Simulation summary

## GdScO<sub>2</sub> (gadolinium scandium oxide) (R-3m)
DFT-HSE06 results
calculated band gap: 0.59 eV